Relaxed structures from a DFT study of interstitial H in amorphous Sn-Zn oxide (Sn:Zn = 1:2)

They can include metastable forms and reference structures, such as a clean host or a free molecule. Learned potentials proposed many of the starting structures, and made any amorphous part.

A periodic cell (HO88Sn22Zn44, charge +1), relaxed in r2SCAN:
155
Lattice="12.3566 0 0 0 12.3566 0 0 0 12.3566" pbc="T T T"
O 8.391 0.708 0.05
Zn 8.822 3.578 0.021
Zn 10.734 5.94 0.194
Zn 6.461 1.047 0.439
O 0.932 1.512 0.539
Zn 2.894 1.696 0.466
O 2.2 7.593 0.493
O 4.896 2.283 0.604
O 4.488 9.082 0.597
Zn 6.416 9.578 0.619
Zn 11.622 2.588 0.7
O 5.8 11.6 0.679
O 7.292 4.434 0.78
O 4.309 5.511 0.901
Zn 11.294 9.205 0.936
Sn 7.725 6.467 1.012
O 2.747 11.928 1.088
O 0.74 4.326 1.213
O 11.708 7.248 1.207
O 8.157 8.529 1.169
Sn 0.522 11.988 1.208
O 9.777 2.711 1.538
Zn 1.148 6.287 1.62
O 0.448 10.071 1.849
O 11.043 0.177 2.045
Sn 9.083 0.853 1.997
O 9.504 5.876 1.952
Zn 2.1 8.996 2.003
O 7.176 1.601 2.293
O 2.854 2.035 2.574
Zn 7.258 3.541 2.551
Zn 6.39 11.716 2.612
Zn 4.826 2.261 2.705
O 6.675 6.429 2.681
O 10.437 9.13 2.736
O 8.384 11.441 2.714
Zn 4.882 5.642 2.758
O 6.406 9.715 2.85
Sn 1.483 3.455 2.949
Zn 10.214 4.022 2.935
O 2.522 5.177 2.991
Sn 8.407 9.38 3.017
O 12.019 2.592 3.144
Sn 10.779 7.1 3.116
Sn 3.003 12.079 3.143
O 1.201 7.665 3.172
O 1.021 12.331 3.213
O 4.888 0.366 3.305
O 3.116 10.043 3.427
O 5.49 3.884 3.529
O 11.526 5.311 3.565
Zn 4.844 9.004 3.586
O 4.318 7.169 3.916
O 8.513 3.973 4.027
Zn 12.008 9.859 3.96
Sn 11.677 0.794 4.052
O 9.57 1.251 4.133
Zn 7.791 5.837 4.141
O 8.872 7.469 4.097
Sn 2.439 6.659 4.348
O 11.041 11.385 4.858
O 1.487 3.334 5.018
O 11.313 7.983 4.988
O 8.545 9.899 4.99
Zn 9.033 11.786 5.037
Zn 12.038 4.583 5.242
Zn 5.032 0.534 5.318
O 3.055 12.087 5.253
O 4.12 2.273 5.58
Sn 8.736 2.566 5.587
Sn 5.441 3.854 5.603
O 1.115 5.929 5.629
O 4.829 9.393 5.622
O 6.632 11.825 5.644
O 6.764 2.213 5.704
O 6.58 5.589 5.674
O 0.832 9.924 5.683
Zn 2.168 1.522 5.788
O 10.564 3.409 5.835
O 3.822 5.2 5.782
Sn 2.865 10.079 5.838
O 0.244 0.976 5.9
Sn 9.498 8.297 5.932
O 2.618 8.01 5.979
Zn 4.548 7.386 6.099
Zn 6.603 9.945 6.178
Zn 0.549 7.866 6.253
O 8.918 0.625 6.739
Sn 2.176 4.443 6.656
Zn 11.958 11.1 6.694
O 9.219 6.433 6.819
O 7.61 8.429 6.911
Zn 11.916 2.365 7.012
O 8.369 3.689 7.323
O 0.19 4.233 7.312
Zn 10.038 4.711 7.285
Sn 7.194 6.522 7.329
O 10.34 9.534 7.295
Sn 6.954 0.326 7.442
O 2.456 2.657 7.644
O 4.905 0.414 7.724
Zn 4.335 2.199 7.66
O 5.482 3.753 7.737
O 2.913 10.525 7.812
O 5.292 7.045 7.855
O 12.245 7.105 7.901
O 7.06 10.81 8.257
Zn 10.136 0.35 8.377
O 10.697 2.161 8.436
O 2.337 5.427 8.431
Zn 8.734 9.841 8.549
O 11.899 11.692 8.541
Zn 11.143 8.359 8.735
Sn 7.146 3.409 8.887
Zn 3.472 12.111 8.935
Sn 0.351 5.494 8.967
Zn 3.826 6.458 8.991
O 7.2 1.43 9.051
O 7.57 5.582 9.083
O 10.628 5.016 9.168
Zn 3.259 9.473 9.284
O 9.348 8.241 9.544
Zn 2.271 2.75 9.593
O 9.55 11.377 9.707
Zn 9.332 6.316 9.799
O 0.543 3.637 10.002
Zn 6.141 10.599 9.951
O 2.443 0.899 10.056
Sn 10.892 3.13 10.137
O 0.034 9.044 10.087
O 3.153 7.948 10.288
O 4.308 10.847 10.326
Sn 11.443 10.772 10.324
O 8.757 3.01 10.42
H 8.539 2.056 10.468
O 6.203 3.826 10.631
Zn 6.409 5.907 10.564
O 4.405 5.755 10.713
Zn 0.725 0.909 10.846
O 0.561 6.135 10.871
Zn 1.241 7.929 11.099
O 11.278 1.496 11.186
O 7.392 9.985 11.238
O 2.89 3.364 11.448
Zn 8.872 8.641 11.466
Zn 8.681 11.454 11.492
O 0.433 11.449 11.613
Zn 1.254 4.481 11.721
O 9.021 6.596 11.71
Sn 4.715 4.044 11.935
O 10.727 4.142 11.911
O 10.277 10.055 11.912
O 6.283 7.145 12
Sn 4.139 7.292 12.129
Zn 4.085 10.97 12.31

A periodic cell (HO88Sn22Zn44, charge +1), relaxed in HSE06:
155
Lattice="12.3566 0 0 0 12.3566 0 0 0 12.3566" pbc="T T T"
Zn 8.828 3.561 0.019
O 8.402 0.696 0.076
Zn 10.701 5.938 0.223
Zn 6.467 1.045 0.45
O 0.929 1.5 0.535
Zn 2.886 1.715 0.48
O 2.208 7.583 0.486
O 4.902 2.299 0.598
O 4.496 9.067 0.576
Zn 6.419 9.57 0.628
Zn 11.607 2.574 0.671
O 5.802 11.599 0.686
O 7.313 4.435 0.783
O 4.314 5.5 0.89
Sn 7.716 6.462 1.02
Zn 11.291 9.209 0.957
O 2.742 11.92 1.098
O 0.74 4.32 1.207
O 11.691 7.244 1.23
O 8.146 8.518 1.195
Sn 0.527 11.994 1.212
O 9.782 2.703 1.546
Zn 1.133 6.292 1.623
O 0.445 10.09 1.842
Sn 9.086 0.853 2.01
O 9.488 5.887 1.965
Zn 2.081 8.996 1.997
O 11.053 0.197 2.051
O 7.185 1.591 2.301
O 2.842 2.063 2.555
Zn 7.257 3.535 2.553
Zn 6.393 11.718 2.613
Zn 4.805 2.262 2.708
O 6.676 6.405 2.682
O 10.425 9.125 2.748
O 8.394 11.438 2.706
Zn 4.882 5.63 2.756
Sn 1.478 3.462 2.939
Zn 10.209 4.017 2.947
O 6.411 9.719 2.869
O 2.497 5.183 2.99
Sn 8.404 9.389 3.023
Sn 10.753 7.102 3.124
Sn 3.001 12.05 3.143
O 1.035 0.002 3.205
O 12.025 2.606 3.176
O 1.203 7.671 3.172
O 4.867 0.361 3.3
O 3.117 10.035 3.418
O 5.491 3.874 3.536
O 11.502 5.328 3.576
Zn 4.844 8.998 3.597
O 4.306 7.159 3.914
Sn 11.684 0.804 4.038
O 8.511 3.962 4.037
Zn 11.977 9.843 4.004
O 9.582 1.253 4.143
O 8.866 7.476 4.103
Zn 7.791 5.834 4.15
Sn 2.431 6.665 4.332
O 11.067 11.409 4.86
O 1.5 3.337 5.007
O 11.298 7.992 4.987
O 8.557 9.903 4.985
Zn 9.069 11.782 5.063
Zn 12.05 4.572 5.229
O 3.051 12.069 5.244
Zn 5.025 0.523 5.314
O 4.136 2.269 5.571
Sn 8.738 2.564 5.593
Sn 5.451 3.848 5.601
O 1.132 5.926 5.614
O 4.814 9.388 5.626
O 6.775 2.222 5.707
O 6.586 5.571 5.687
O 0.851 9.942 5.697
O 6.619 11.827 5.669
Zn 2.18 1.533 5.774
O 10.555 3.414 5.842
O 3.832 5.181 5.78
Sn 2.871 10.071 5.846
O 0.246 0.973 5.901
Sn 9.479 8.297 5.934
O 2.608 8.011 5.957
Zn 4.529 7.367 6.093
Zn 0.545 7.858 6.249
Zn 6.584 9.95 6.196
Sn 2.183 4.447 6.64
O 8.911 0.628 6.746
Zn 12.083 11.232 6.675
O 9.195 6.441 6.813
O 7.584 8.416 6.883
Zn 11.911 2.381 7.009
O 8.372 3.67 7.333
O 0.204 4.239 7.295
Zn 10.016 4.722 7.284
Sn 7.179 6.524 7.325
O 10.301 9.505 7.301
Sn 6.956 0.329 7.449
Zn 4.344 2.206 7.642
O 2.47 2.672 7.624
O 4.919 0.426 7.738
O 5.496 3.75 7.728
O 5.285 7.035 7.846
O 2.926 10.515 7.807
O 12.249 7.097 7.899
O 7.072 10.821 8.268
Zn 10.14 0.35 8.394
O 10.717 2.154 8.449
O 2.332 5.429 8.408
Zn 8.745 9.841 8.559
O 11.898 11.686 8.551
Zn 11.141 8.357 8.718
Sn 7.141 3.414 8.88
Sn 0.356 5.488 8.947
Zn 3.479 12.112 8.933
O 7.203 1.444 9.041
Zn 3.823 6.445 8.996
O 7.557 5.586 9.07
O 10.634 5.02 9.161
Zn 3.287 9.485 9.297
Zn 2.253 2.751 9.573
O 9.349 8.23 9.552
O 9.572 11.371 9.726
Zn 9.321 6.31 9.804
O 2.412 0.902 10.016
O 0.535 3.641 9.984
Zn 6.159 10.613 9.966
Sn 10.889 3.15 10.128
O 0.034 9.043 10.079
O 3.173 7.947 10.289
Sn 11.446 10.753 10.322
O 4.32 10.858 10.328
H 8.536 2.07 10.423
O 8.755 3.019 10.404
O 6.189 3.826 10.621
Zn 6.413 5.894 10.574
O 4.405 5.754 10.72
Zn 0.712 0.901 10.843
O 0.584 6.126 10.837
Zn 1.259 7.912 11.07
O 11.276 1.537 11.188
O 7.399 9.989 11.254
O 2.892 3.361 11.439
Zn 8.867 8.634 11.467
Zn 8.713 11.441 11.519
O 0.395 11.46 11.621
Zn 1.249 4.476 11.709
O 9.002 6.593 11.72
Sn 4.704 4.04 11.924
O 10.719 4.153 11.899
O 10.286 10.034 11.909
O 6.278 7.127 12.014
Sn 4.14 7.28 12.129
Zn 4.094 10.963 12.32

A periodic cell (HO88Sn22Zn44, net moment 1 μB), relaxed in r2SCAN:
155
Lattice="12.3566 0 0 0 12.3566 0 0 0 12.3566" pbc="T T T"
O 8.271 0.83 0.069
Zn 10.646 5.786 0.255
O 2.198 7.682 0.434
O 0.916 1.476 0.511
Zn 6.303 1.059 0.579
Zn 2.865 1.74 0.569
O 4.803 2.279 0.611
O 4.511 9.073 0.558
Zn 6.417 9.605 0.647
Zn 11.503 2.378 0.698
O 7.222 4.324 0.82
O 5.761 11.582 0.762
O 4.29 5.536 0.908
Zn 11.253 9.166 0.916
Sn 7.682 6.373 0.983
O 2.713 11.863 1.112
O 11.629 7.214 1.197
O 8.102 8.485 1.17
Sn 0.516 11.943 1.188
O 0.967 4.5 1.329
O 9.677 2.704 1.462
Zn 1.106 6.402 1.496
O 0.414 10.028 1.846
O 11.033 0.216 1.99
Sn 9.05 0.837 2.032
O 9.455 5.82 1.968
Zn 2.117 9.018 1.976
O 7.155 1.511 2.401
O 2.771 1.986 2.641
Zn 7.193 3.459 2.588
O 6.65 6.383 2.664
O 10.405 9.101 2.725
O 8.392 11.402 2.69
Zn 6.38 11.744 2.715
Zn 4.856 5.578 2.791
Zn 10.168 3.995 2.875
O 6.392 9.726 2.887
Sn 1.484 3.508 2.991
Sn 8.381 9.35 3.011
O 12.014 2.587 3.07
Sn 10.727 7.065 3.108
O 1.285 7.595 3.095
O 2.817 5.006 3.235
Sn 2.965 12.038 3.16
O 0.978 12.266 3.207
Zn 4.573 2.302 3.289
O 4.829 0.327 3.395
O 3.098 10.008 3.455
O 11.479 5.282 3.565
Zn 4.855 9.001 3.644
O 5.561 3.888 3.652
Zn 11.972 9.857 3.942
Sn 11.685 0.812 4.047
O 8.507 3.93 4.036
O 4.378 7.166 3.991
O 9.584 1.243 4.123
Zn 7.76 5.792 4.127
O 8.844 7.439 4.101
Sn 2.485 6.639 4.328
O 11.044 11.384 4.837
O 1.431 3.308 5.032
O 11.311 7.965 4.957
O 8.559 9.885 4.98
Zn 9.056 11.763 5.046
Zn 12.015 4.595 5.247
O 2.974 12.057 5.285
O 4.146 2.281 5.433
Zn 4.905 0.424 5.469
Sn 8.766 2.566 5.61
O 1.132 5.918 5.585
O 6.605 11.808 5.639
Sn 5.493 3.839 5.735
O 6.623 5.579 5.717
O 4.809 9.408 5.666
O 0.801 9.891 5.688
Zn 2.167 1.515 5.842
O 6.806 2.164 5.811
O 10.586 3.39 5.839
Sn 2.83 10.04 5.848
O 0.224 0.975 5.9
O 3.892 5.183 5.923
Sn 9.496 8.287 5.924
O 2.611 7.983 5.975
Zn 4.557 7.357 6.121
Zn 0.542 7.834 6.241
Zn 6.577 9.955 6.255
Sn 2.179 4.429 6.629
O 8.953 0.611 6.719
Zn 11.915 11.063 6.705
O 9.249 6.442 6.835
O 7.62 8.435 6.926
Zn 11.924 2.363 7.042
O 8.416 3.69 7.345
O 0.19 4.247 7.285
Zn 10.072 4.714 7.316
O 10.338 9.51 7.299
Sn 6.967 0.398 7.388
Sn 7.218 6.524 7.361
O 2.481 2.623 7.555
O 4.876 0.494 7.659
O 5.622 3.74 7.817
O 2.918 10.506 7.813
O 5.311 7.067 7.88
O 12.295 7.108 7.913
Zn 4.374 2.303 7.985
O 7.046 10.844 8.227
Zn 10.106 0.383 8.425
O 2.361 5.373 8.421
O 10.693 2.176 8.454
O 11.858 11.675 8.546
Zn 8.71 9.825 8.55
Zn 11.104 8.29 8.741
Zn 3.441 12.116 8.872
Sn 7.335 3.364 9.022
Sn 0.383 5.465 8.967
Zn 3.834 6.427 8.972
O 7.248 1.383 9.058
O 7.579 5.601 9.1
O 10.688 5.059 9.185
Zn 3.336 9.482 9.289
Zn 2.334 2.775 9.616
O 9.315 8.228 9.572
H 4.054 2.588 9.666
O 9.512 11.372 9.705
O 2.308 0.858 9.925
O 0.562 3.55 9.912
Zn 9.321 6.267 9.861
Zn 6.159 10.665 9.939
O 12.33 9.02 10.095
Sn 10.835 3.14 10.18
O 3.195 7.941 10.253
Sn 11.4 10.753 10.329
O 4.317 10.905 10.314
O 8.836 3.387 10.434
Zn 6.359 5.829 10.538
O 6.18 3.777 10.68
O 4.366 5.712 10.708
Zn 0.658 0.905 10.814
O 0.648 6.122 10.836
Zn 1.257 7.931 11.022
O 11.19 1.428 11.167
O 7.384 10.06 11.26
Zn 8.613 11.602 11.435
O 2.773 3.375 11.541
Zn 8.842 8.662 11.496
O 0.426 11.427 11.592
Zn 0.995 4.378 11.759
O 9.036 6.577 11.754
O 10.243 10.084 11.932
Sn 4.644 4.023 11.96
O 11.22 4.092 11.969
O 6.283 7.091 11.962
Sn 4.142 7.277 12.109
Zn 8.405 3.062 12.261
Zn 4.085 10.965 12.312

A periodic cell (HO88Sn22Zn44, net moment 1 μB), relaxed in HSE06:
155
Lattice="12.3566 0 0 0 12.3566 0 0 0 12.3566" pbc="T T T"
O 8.284 0.831 0.082
Zn 10.634 5.81 0.261
O 2.219 7.672 0.434
O 0.944 1.518 0.471
O 4.533 9.068 0.52
Zn 6.31 1.063 0.576
O 4.795 2.29 0.591
Zn 6.441 9.595 0.646
Zn 2.881 1.779 0.68
Zn 11.484 2.401 0.704
O 7.243 4.346 0.821
O 5.777 11.584 0.76
O 4.279 5.517 0.89
Zn 11.265 9.176 0.922
Sn 7.688 6.384 0.996
O 2.729 11.91 1.103
O 11.633 7.221 1.206
O 8.122 8.493 1.187
Sn 0.529 11.98 1.155
O 1.023 4.49 1.302
O 9.664 2.719 1.481
Zn 1.109 6.401 1.494
O 0.436 10.071 1.774
O 11.051 0.263 1.957
Sn 9.053 0.855 2.031
O 9.458 5.843 1.981
Zn 2.092 9.018 1.964
O 7.155 1.513 2.397
Zn 7.193 3.467 2.585
O 2.77 2.03 2.684
O 6.649 6.381 2.663
O 10.427 9.106 2.735
O 8.423 11.418 2.709
Zn 6.398 11.748 2.703
Zn 4.85 5.585 2.779
Zn 10.157 4.018 2.889
O 6.415 9.733 2.895
Sn 1.476 3.543 3
Sn 8.401 9.361 3.016
O 12.031 2.607 3.071
Sn 10.733 7.074 3.108
O 1.273 7.606 3.097
O 2.795 5.038 3.242
Sn 2.961 12.019 3.157
O 0.988 12.301 3.172
Zn 4.578 2.301 3.328
O 4.816 0.322 3.384
O 3.097 10.008 3.44
O 11.498 5.298 3.557
Zn 4.866 9.011 3.645
O 5.555 3.896 3.662
Sn 11.688 0.826 4.022
O 8.497 3.944 4.043
O 4.369 7.175 3.993
Zn 11.94 9.852 3.973
O 9.602 1.274 4.114
Zn 7.765 5.818 4.131
O 8.86 7.455 4.098
Sn 2.476 6.667 4.321
O 11.054 11.412 4.825
O 1.461 3.321 5.039
O 11.305 7.955 4.965
O 8.594 9.882 4.973
Zn 9.056 11.779 5.016
Zn 12.021 4.624 5.254
O 2.975 12.051 5.276
Zn 4.944 0.381 5.423
O 4.178 2.277 5.486
Sn 8.769 2.58 5.603
O 1.161 5.922 5.599
O 6.671 11.814 5.621
Sn 5.535 3.882 5.728
O 6.636 5.61 5.734
O 4.8 9.44 5.663
O 0.802 9.893 5.682
Zn 2.135 1.513 5.794
O 6.814 2.184 5.795
Sn 2.821 10.037 5.832
O 0.205 1.016 5.872
O 10.564 3.449 5.851
O 3.904 5.171 5.936
Sn 9.498 8.293 5.925
O 2.611 7.994 5.959
Zn 4.553 7.371 6.107
Zn 0.54 7.835 6.242
Zn 6.577 9.968 6.26
Sn 2.196 4.427 6.623
O 8.978 0.635 6.711
Zn 11.905 11.052 6.706
O 9.227 6.472 6.844
O 7.627 8.459 6.927
Zn 11.885 2.391 7.025
O 8.388 3.671 7.349
O 0.225 4.247 7.284
Zn 10.007 4.733 7.327
O 10.362 9.507 7.291
Sn 7.024 0.389 7.372
Sn 7.204 6.567 7.375
O 4.93 0.427 7.592
O 2.513 2.616 7.593
Zn 4.402 2.235 7.655
O 5.587 3.714 7.816
O 2.878 10.467 7.802
O 5.294 7.083 7.867
O 12.339 7.115 7.935
O 7.071 10.858 8.229
Zn 10.137 0.398 8.43
O 10.694 2.196 8.469
O 2.374 5.258 8.484
O 11.899 11.7 8.547
Zn 8.743 9.837 8.554
Zn 11.138 8.306 8.749
Zn 3.554 12.034 8.729
O 7.202 1.385 9.037
Sn 7.292 3.359 9.01
Sn 0.358 5.454 8.958
Zn 3.83 6.41 8.975
O 7.559 5.615 9.087
O 10.672 5.077 9.175
Zn 3.321 9.486 9.319
Zn 2.324 3.032 9.499
O 9.346 8.24 9.574
O 9.558 11.38 9.704
O 2.433 0.923 9.885
O 0.49 3.529 9.923
Zn 9.294 6.285 9.86
Zn 6.188 10.691 9.952
O 0.006 9.048 10.102
Sn 10.781 3.174 10.184
O 3.199 7.929 10.255
Sn 11.442 10.775 10.321
O 4.318 10.953 10.293
O 8.796 3.399 10.419
Zn 6.382 5.815 10.57
H 3.017 0.911 10.651
O 6.153 3.766 10.663
O 4.386 5.726 10.709
Zn 0.623 1.033 10.825
O 0.66 6.101 10.811
Zn 1.272 7.905 11.014
O 11.145 1.478 11.178
O 7.409 10.077 11.264
O 2.836 3.327 11.378
Zn 8.671 11.603 11.449
Zn 8.867 8.679 11.493
O 0.462 11.533 11.533
Zn 0.989 4.358 11.741
O 9.026 6.595 11.76
Sn 4.634 4.023 11.935
O 10.285 10.108 11.92
O 11.186 4.112 11.973
O 6.284 7.082 11.99
Sn 4.151 7.267 12.108
Zn 8.414 3.08 12.264
Zn 4.107 10.946 12.339

A periodic cell (HO88Sn22Zn44, charge -1), relaxed in r2SCAN:
155
Lattice="12.3566 0 0 0 12.3566 0 0 0 12.3566" pbc="T T T"
O 8.283 0.822 0.067
Zn 10.651 5.794 0.261
O 2.199 7.657 0.44
O 0.885 1.448 0.539
O 4.805 2.246 0.506
Zn 6.311 1.058 0.551
Zn 2.843 1.747 0.561
O 4.497 9.061 0.553
Zn 6.406 9.588 0.64
Zn 11.508 2.389 0.684
O 5.766 11.574 0.745
O 4.328 5.488 0.845
O 7.314 4.328 0.862
Zn 11.248 9.169 0.926
Sn 7.689 6.368 0.983
O 2.698 11.833 1.121
O 11.633 7.223 1.207
O 8.101 8.483 1.168
Sn 0.505 11.926 1.211
O 0.857 4.503 1.375
O 9.699 2.689 1.467
Zn 1.103 6.393 1.519
O 0.411 10.009 1.878
O 11.022 0.177 2.025
Sn 9.054 0.829 2.033
O 9.464 5.835 1.973
Zn 2.123 9.002 1.985
O 7.156 1.503 2.389
O 2.774 1.979 2.615
Zn 7.205 3.445 2.595
Zn 4.861 5.551 2.738
O 6.643 6.398 2.654
O 10.394 9.104 2.729
O 8.379 11.393 2.667
Zn 6.374 11.744 2.696
Zn 10.172 3.991 2.877
O 6.384 9.722 2.876
Sn 1.479 3.491 2.983
Sn 8.372 9.351 3.007
O 12.004 2.574 3.097
Sn 10.72 7.07 3.115
O 1.308 7.579 3.111
O 2.823 4.994 3.185
Sn 2.968 12.034 3.162
O 0.98 12.258 3.225
Zn 4.566 2.308 3.293
O 4.83 0.321 3.382
O 3.101 10.001 3.46
O 5.577 3.892 3.643
O 11.444 5.29 3.601
Zn 4.853 8.986 3.631
O 8.515 3.929 4.045
O 4.388 7.149 3.964
Zn 11.976 9.855 3.952
Sn 11.684 0.804 4.065
O 9.572 1.225 4.135
Zn 7.747 5.788 4.115
O 8.831 7.445 4.103
Sn 2.51 6.599 4.331
O 11.043 11.377 4.856
O 1.432 3.308 5.02
O 11.311 7.98 4.954
O 8.549 9.892 4.977
Zn 9.054 11.763 5.071
Zn 12.033 4.569 5.244
O 4.142 2.29 5.34
O 2.982 12.047 5.284
Zn 4.896 0.45 5.481
Sn 8.77 2.564 5.617
O 1.142 5.905 5.58
O 6.589 11.813 5.649
Sn 5.48 3.822 5.739
O 6.61 5.583 5.702
O 4.822 9.394 5.653
O 0.811 9.887 5.696
O 6.811 2.161 5.814
O 10.599 3.363 5.837
Sn 2.843 10.03 5.842
O 0.243 0.955 5.912
Zn 2.203 1.516 5.877
O 3.881 5.185 5.893
Sn 9.492 8.293 5.921
O 2.624 7.975 5.964
Zn 4.573 7.349 6.097
Zn 0.556 7.817 6.226
Zn 6.577 9.962 6.258
Sn 2.189 4.405 6.639
O 8.94 0.607 6.734
Zn 11.941 11.081 6.706
O 9.25 6.442 6.816
O 7.621 8.438 6.931
Zn 11.949 2.351 7.05
O 8.437 3.698 7.343
O 0.191 4.243 7.277
Zn 10.092 4.719 7.296
Sn 7.218 6.516 7.346
O 10.325 9.516 7.296
Sn 6.941 0.422 7.392
O 2.527 2.617 7.535
O 4.863 0.565 7.652
O 5.657 3.78 7.796
O 2.946 10.512 7.802
O 5.317 7.08 7.862
O 12.281 7.104 7.893
Zn 4.413 2.363 8.239
O 7.037 10.859 8.232
Zn 10.097 0.376 8.43
O 10.706 2.16 8.448
O 2.351 5.428 8.386
Zn 8.7 9.828 8.547
O 11.846 11.659 8.552
Zn 11.107 8.296 8.725
Zn 3.834 6.453 8.944
Zn 3.431 12.154 8.855
Sn 7.347 3.392 9.021
Sn 0.389 5.469 8.959
O 7.238 1.409 9.06
O 7.593 5.628 9.094
O 10.691 5.068 9.167
Zn 3.339 9.505 9.297
O 9.322 8.237 9.57
Zn 2.337 2.722 9.677
O 9.504 11.367 9.713
H 4.113 2.758 9.788
O 2.257 0.81 9.93
O 0.557 3.573 9.894
Zn 9.336 6.274 9.853
Zn 6.153 10.675 9.942
O 12.333 9.014 10.087
Sn 10.856 3.143 10.161
O 3.194 7.955 10.256
Sn 11.388 10.737 10.333
O 4.316 10.924 10.313
O 8.862 3.38 10.417
Zn 6.382 5.848 10.552
O 6.275 3.847 10.73
O 4.367 5.714 10.66
Zn 0.632 0.869 10.817
O 0.63 6.137 10.832
Zn 1.263 7.934 11.026
O 11.185 1.434 11.166
O 7.377 10.05 11.254
Zn 8.608 11.586 11.447
Zn 8.834 8.653 11.494
O 0.39 11.392 11.626
O 2.669 3.382 11.67
O 9.039 6.579 11.748
Sn 4.577 3.972 11.829
Zn 0.964 4.406 11.776
O 10.231 10.067 11.936
O 11.201 4.099 11.958
O 6.286 7.112 11.962
Sn 4.145 7.254 12.104
Zn 8.43 3.079 12.247
Zn 4.079 10.968 12.31

A periodic cell (HO88Sn22Zn44, charge -1), relaxed in HSE06:
155
Lattice="12.3566 0 0 0 12.3566 0 0 0 12.3566" pbc="T T T"
O 8.303 0.808 0.088
Zn 10.638 5.8 0.274
O 4.811 2.239 0.44
O 2.211 7.643 0.438
Zn 6.318 1.052 0.548
O 0.893 1.439 0.536
O 4.506 9.042 0.529
Zn 2.846 1.78 0.562
Zn 6.407 9.577 0.647
Zn 11.507 2.389 0.664
O 4.341 5.471 0.823
O 5.77 11.568 0.752
O 7.342 4.325 0.857
Zn 11.243 9.175 0.947
Sn 7.683 6.361 0.988
O 2.69 11.799 1.14
O 11.621 7.225 1.229
O 8.088 8.474 1.191
Sn 0.512 11.936 1.222
O 0.855 4.503 1.371
O 9.71 2.679 1.48
Zn 1.094 6.397 1.532
O 0.402 10.029 1.886
O 11.034 0.191 2.037
Sn 9.06 0.831 2.045
O 9.452 5.845 1.978
Zn 2.106 9.003 1.981
O 7.163 1.494 2.386
O 2.778 2.013 2.594
Zn 7.198 3.441 2.592
O 6.64 6.364 2.648
Zn 4.852 5.534 2.733
O 10.378 9.097 2.737
O 8.39 11.394 2.664
Zn 6.377 11.748 2.696
Zn 10.166 3.989 2.891
O 6.389 9.725 2.897
Sn 1.486 3.5 2.97
Sn 8.368 9.36 3.014
O 12.02 2.586 3.114
Sn 10.691 7.072 3.118
O 1.316 7.584 3.114
O 2.809 5.017 3.168
Sn 2.967 11.998 3.168
O 0.998 12.287 3.219
Zn 4.547 2.294 3.333
O 4.807 0.306 3.386
O 3.098 9.988 3.464
O 11.424 5.308 3.606
O 5.573 3.878 3.654
Zn 4.854 8.991 3.657
O 8.508 3.917 4.05
O 4.387 7.145 3.969
Zn 11.956 9.849 3.963
Sn 11.697 0.816 4.061
O 9.588 1.231 4.143
Zn 7.741 5.784 4.121
O 8.818 7.453 4.104
Sn 2.513 6.608 4.319
O 11.288 7.98 4.948
O 11.068 11.393 4.862
O 1.458 3.335 4.999
O 8.57 9.896 4.971
Zn 9.083 11.765 5.081
Zn 12.051 4.555 5.221
O 2.971 12.024 5.283
O 4.156 2.281 5.358
Zn 4.874 0.426 5.5
Sn 8.774 2.565 5.621
O 1.158 5.908 5.564
Sn 5.49 3.817 5.742
O 6.619 5.569 5.717
O 4.804 9.4 5.669
O 0.814 9.869 5.707
O 6.578 11.814 5.67
O 6.825 2.165 5.82
O 10.585 3.386 5.84
O 0.246 1.002 5.885
Zn 2.197 1.53 5.866
O 3.89 5.166 5.889
O 2.624 7.973 5.95
Sn 9.476 8.294 5.914
Sn 2.834 10.02 5.858
Zn 4.56 7.336 6.095
Zn 0.55 7.796 6.212
Zn 6.55 9.973 6.298
Sn 2.195 4.416 6.626
O 8.937 0.612 6.738
Zn 11.92 11.021 6.724
O 9.231 6.456 6.809
O 7.612 8.437 6.917
Zn 11.94 2.372 7.044
O 0.203 4.255 7.258
Zn 10.072 4.734 7.292
Sn 7.211 6.526 7.342
O 10.319 9.503 7.286
Sn 6.944 0.434 7.385
O 8.443 3.68 7.352
O 2.532 2.638 7.518
O 4.871 0.564 7.661
O 5.674 3.774 7.785
O 2.946 10.497 7.806
O 5.317 7.075 7.854
O 12.279 7.099 7.89
Zn 4.415 2.37 8.219
O 7.051 10.874 8.236
Zn 10.103 0.38 8.449
O 2.342 5.442 8.363
O 10.724 2.157 8.459
Zn 8.714 9.835 8.556
O 11.832 11.63 8.562
Zn 11.115 8.295 8.724
Sn 0.388 5.465 8.94
Zn 3.829 6.449 8.947
Zn 3.431 12.15 8.853
O 7.23 1.421 9.045
Sn 7.348 3.394 9.016
O 7.588 5.637 9.077
O 10.693 5.072 9.158
Zn 3.357 9.515 9.318
O 9.33 8.235 9.568
Zn 2.325 2.724 9.659
O 9.519 11.364 9.734
H 4.108 2.775 9.78
O 2.233 0.815 9.895
O 0.547 3.585 9.878
Zn 9.326 6.271 9.855
Zn 6.17 10.695 9.949
O 12.333 9.018 10.094
Sn 10.856 3.161 10.152
O 3.206 7.953 10.261
Sn 11.387 10.724 10.342
O 4.327 10.931 10.315
O 8.863 3.383 10.405
Zn 6.387 5.843 10.552
O 6.266 3.852 10.707
O 4.372 5.718 10.658
Zn 0.63 0.865 10.825
O 0.63 6.135 10.801
Zn 1.279 7.916 11.011
O 11.189 1.468 11.162
O 7.38 10.048 11.261
Zn 8.826 8.643 11.492
Zn 8.636 11.562 11.482
O 0.353 11.405 11.643
O 2.668 3.397 11.659
Sn 4.573 3.968 11.8
Zn 0.96 4.416 11.763
O 9.028 6.581 11.754
O 11.19 4.112 11.948
O 10.232 10.05 11.935
O 6.287 7.095 11.973
Sn 4.149 7.239 12.102
Zn 8.465 3.08 12.249
Zn 4.088 10.957 12.321
